DFT results

short-circuited Ru(0001)/HfO2(111)/Ru(0001) capacitor with a polar Pca2_1 film, 6 cation planes thick, hcp Ru strained to fit the film, abrupt single-domain model, polarization counted from cubic fluorite, with 1/2 F added for each outermost cation at its top interface, polarized away from the top interface
functional: RPBE on r2SCAN+rVV10 geometries
remark: not checked against measurements
change in electron barrier height at the top interface relative to the stoichiometric interface: 0.46 eV

InGaZnO4 (amorphous, quench rate = 3 K/ps), O atom (neighbours Zn at 2.02 Å (which has 4 O), In at 2.07 Å (6 O), Zn at 2.10 Å (5 O), In at 2.12 Å (5 O)), defect-free, quenched sample 6, 1 eV broadening, energy scale calibrated to ZnO's measured peak
functional: LAK with a full core hole on r2SCAN geometries
remark: such values missed their lab check; a learned potential made the glass
E_onset (O K-edge, σ = 0.25 Mb): 531.42 eV
intensity-weighted mean energy of the O K-edge absorption (528–548 eV): 538.91 eV
E_peak (O K-edge XAS, peak 1 of 3): 532.8 eV
O K-edge absorption peak energy (2nd of 3 peaks): 536.2 eV
position of the 3rd of 3 oxygen K-edge X-ray absorption peaks: 540.8 eV

bare Ir(111), ordered monolayer of the phosphonic acid C7H9O3P (R-PO(OH)2 → RPO3H* + ½ H2, R = benzyl)
functional: optB88-vdW on rev-vdW-DF2 geometries
remark: not checked against measurements; a thicker slab probably binds a little more strongly; a small difference, which magnifies errors
ΔE per added molecule (3.93 → 4.49 molecules/nm², ΔE < 0 favorable): -0.7 eV
ΔE per added molecule (4.49 → 5.24 molecules/nm², ΔE < 0 favorable): -0.5 eV

GaF3(01-12) surface at its five-coordinated site, ligand transfer F* + AlCl3 → Cl* + AlFCl2, which hands Cl to a top Ga atom (originally bonded to 5 F), 2.01 nm² cell
functional: r2SCAN+rVV10
remark: this method missed its lab check on barriers; no saddle was found; the ligand ends on another atom
forward activation barrier starting from the adsorbed reactant: 2.13 eV

(111) surface of aluminum, initially bare, with 4.8 fluorine atoms added per square nanometer, recoil ejection of AlF from the surface, kick along the outward normal to the group AlF as a whole with ligands that it shared with its neighbours, which has 8 Al-Al and 1 F-Al bonds to the surface and whose Al lies 4.36 Å below the highest atom, 0.83 nm² cell at 0 K, one trajectory after a recoil of 5.486 eV
functional: r2SCAN molecular dynamics
potential energy gained by the system at time 154.19 fs: 4.34 eV
potential energy gained by the system at time 190.15 fs: 4.28 eV
potential energy gained by the system at time 229.38 fs: 4.56 eV
potential energy gained by the system at time 275.14 fs: 4.54 eV

alpha-quartz SiO2, Hf incorporated on the Si sublattice next to B incorporated on the Si sublattice (HfSi–BSi), charge 0, spin 1/2, about C1 symmetry, nucleus: Si with 4 O at 1.61 to 1.63 Å, 3.89 Å from the atom with the most spin
functional: r2SCAN on HSE06 geometries
Voronoi spin population of the atom: -0.001 electrons

AlAs, H interstitial next to O incorporated on the As sublattice (H(i)–O(As)), charge +2, Cs symmetry, local vibrational mode: the 3rd highest of 7, a bend or wag of H across its bond to O
functional: r2SCAN
change in harmonic vibrational frequency upon ¹⁸O labeling of the ¹⁶O atom of the defect: -5.2 cm⁻¹

hydrogen transfer from cyclo[C(CH3)(SiH3)CHCHCHCH]* to the Si-terminated ZrSi2(021) surface (axes c < a < b), giving cyclo[C(CH3)(SiH2)CHCHCHCH]* + H*
functional: RPBE//rev-vdW-DF2
remark: the reactant is unbound in this method, so this means little
forward barrier Ea,fwd, referenced to the adsorbed reactant: 0.21 eV

a-GaZnO (Ga:Zn = 2:1), O atom (bonded to 3 Ga; 3.12 Å from the defect) at an O vacancy with one H 2.8 Å away (charge -1; as H on metal; the missing O was bonded to 2 Ga and 1 Zn; the metals nearest to the vacant site are Ga at 1.5 Å, Ga at 1.5 Å, Zn at 2.6 Å, Ga at 3.5 Å and Zn at 3.5 Å)
functional: HSE06 on r2SCAN geometries
remark: such values missed their lab check; a learned potential made the glass; metals trap two of the electrons
C_Q (e²qQ/h) of ¹⁷O: 6.31 MHz

bare TiN(100) surface, one impact of a neutral 35 eV Ar atom, incident along the normal, aimed at a point 0.1 Å from the middle of the widest gap between the top atoms, on a line that passes 1.40 Å from N at the top and 1.58 Å from N at the top, slab at 0 K, at the moment of the greatest force on the projectile
functional: r2SCAN
remark: not checked against measurements; one trajectory, not a mean
P.E. w.r.t. the resting slab and a non-interacting projectile: 16.80 eV

MoC in #187, vacancy-mediated migration of Cd, on C's site, paired with a vacancy of C
functional: optB86b-vdW on r2SCAN geometries
remark: not checked against measurements; the host rearranges differently round the pair and the lone vacancy
binding energy of the solute–vacancy pair (positive values mean binding): 0.59 eV

MgZnO2, Pmc2₁ phase, with 3.12% of O replaced by F (1.3 × 10^21 cm^-3), ordered alloy, periodic array of neutral dopants, site beside 2 Mg and 2 Zn, at the undoped r2SCAN lattice, site symmetry m, no spin-orbit coupling
functional: HSE06 on r2SCAN geometries
remark: not checked against measurements
computed band gap Eg of the undoped host: 3.844 eV

the aqueous cleavage of the Si-O bond of Si(OH)3-OC(O)CH3 (a cluster model of deposited SiO2) by water (helped by H3PO4), 3 further explicit waters, etchant at 1 mol/L, associative path
functional: r2SCAN-D4/SMD//B3LYP-D4
remark: this method missed its lab check; no saddle was found, so a constrained structure stands in for it; in ωB97M-V/SMD it lies below a neighboring minimum, so is no barrier from that side
ΔG of TS1 for Si-O bond formation at 25 °C with respect to the separate reactants: 29.8 kJ mol⁻¹

gas-phase ion-pair formation e⁻ + SbH(tBu)2 → Sb(tBu)2⁺ + H⁻ + e⁻
functional: PBE0-D3(BJ)//ωB97X-D3(BJ)
remark: not checked against measurements
thermochemical onset at 0 K: 9.08 eV

a-InZnO (In:Zn = 1:3), O atom (bonded to 2 In and 2 Zn; 3.07 Å from the defect) at interstitial H (charge -1; as H on metal; nearest metals Zn at 1.6 Å, In at 1.9 Å, Zn at 2.4 Å, Zn at 3.1 Å and Zn at 3.4 Å)
functional: LAK on r2SCAN geometries
remark: such values missed their lab check; a learned potential made the glass; usually not the lowest form at this charge
C_Q (e²qQ/h) of ¹⁷O: -3.52 MHz

amorphous Ga-Zn oxide (Ga:Zn = 1:5), Zn atom (bonded to 4 O at 1.87 to 2.12 Å), defect-free, quenched sample 7
functional: LAK on r2SCAN geometries
remark: such values missed their lab check; a learned potential made the glass
⁶⁷Zn NQCC (C_Q): 25.6 MHz

hydroxylated m-ZrO2(-111) slab with 4.5 bridge-bonded OH per nm² of surface, C atom (in C5HF6O2; bonded to O and 2 C; one of 2 alike) of reacted hexafluoroacetylacetone (enol) (split into C5HF6O2 (on Zr) and H (on O)), coverage 0.75 per nm²
functional: r2SCAN ΔSCF on r2SCAN+rVV10 geometries
remark: not checked against measurements; other products may be lower
initial-state part of the C 1s shift (relative to C bonded to O and 2 C in gaseous Hhfac, a mean over 2 such atoms): -0.20 eV

potassium-doped HfO2 in the polar Pca2_1 phase, K on 6.25% of cation sites with compensating V_O on 4.69% of O sites, stress-free, one quasi-random Hf30K2O61 cell
functional: r2SCAN+rVV10
remark: the polar phase is strongly distorted
effective coordination number (ECN) of K: 7.1
average first-shell bond length of K: 2.609 Å
effective coordination number (ECN) of Hf: 6.4
average first-shell bond length of Hf: 2.121 Å
effective coordination number (ECN) of O: 3.2
average first-shell bond length of O: 2.122 Å

dissociation of adsorbed Al(CH3)I into adsorbed Al(CH3) and I on Cu(111)
functional: optB88-vdW//rev-vdW-DF2
remark: this method puts whole depositions too far uphill; a bond is so stretched that an adsorbate may be little more than its pieces
reaction energy at infinite separation of the adsorbed species: -0.02 eV

IrSi in Pnma, Ca migration by the vacancy mechanism, on Si's site, paired with a vacancy of Si, axes b < a < c
functional: r2SCAN
remark: not checked against measurements; the whole cell distorts, so it may depend on the cell's size; an upper bound; activation energies built on it missed their lab check
migration barrier Em (∥ [010]): 2.14 eV
upper limit of the migration energy within the (100) plane: 2.74 eV
upper bound on the migration barrier for three-dimensional diffusion: 2.76 eV
maximum saddle-point energy of the dopant-moving jumps, with the lowest dopant–vacancy pair as zero: 0.83 eV

Si–N bond cleavage in the silicon nitride cluster model Si(OH)2F-NHSiH3 by HF with H3PO4 in aqueous solution, 3 further explicit waters, etchant at 1 mol/L, its parts already together, associative path
functional: PBE0-D3(BJ)/SMD//B3LYP-D4
remark: this method missed its lab check
Gibbs energy change ΔG for forming the prereaction complex from the separated reactants at 25 °C: 6.8 kJ mol⁻¹
ΔG of TS1 for Si-O bond formation at 25 °C with respect to the separate reactants: 47.1 kJ mol⁻¹
ΔG of the first intermediate (adduct) vs. separated reactants at 25 °C: 3.3 kJ mol⁻¹
ΔG(separated reactants → TS2) for Si–F bond formation with transfer of H at 25 °C: 48.9 kJ mol⁻¹
ΔG(IM2) relative to isolated reactants (adduct, T = 25 °C): -7.2 kJ mol⁻¹
ΔG(separated reactants → Si-O cleavage TS3) at 25 °C: 15.3 kJ mol⁻¹

o-phase Hf0.5Zr0.5O2(100) on an amorphous SiO2 layer, Zr atom (bonded to 6 O at 2.09 to 2.29 Å; 2.1 Å from the defect's centre; 4.1 Å into the orthorhombic Hf0.5Zr0.5O2 from the interface) at an O vacancy (charge 0; 3.0 Å into the orthorhombic Hf0.5Zr0.5O2 from the interface) in a stack
functional: r2SCAN ΔSCF on HSE06 geometries
remark: atoms' shifts narrowly missed their lab check; one small model of the interface; the alloy is an ordered stand-in
zirconium 3d binding-energy shift relative to the mean line inside defect-free orthorhombic Hf0.5Zr0.5O2: -0.55 eV

Ge dangling bond back-bonded to three Si atoms near the SiO2/relaxed Si0.75Ge0.25(001) interface, 0.5 Å into the Si0.75Ge0.25 from interface 2, total charge 0, reaction: Ge-H → bare Ge + H in a nearby bond
functional: HSE06 + transition-state theory with a kT/h prefactor
remark: one path at one site in one model; more than one step, with one saddle converged; the products have a lower arrangement; this method missed its lab check
log10 kr (s⁻¹, ZPE-corrected, T = 125 °C): 9.6
log10 kr (s⁻¹, ZPE-corrected, T = 400 °C): 11.2

PbZrO3 in #55, P incorporated on the Zr sublattice (PZr)
functional: HSE06
remark: the host's gap is unsure; this method missed its lab check
(+/−) transition level below the conduction band: 0.64 eV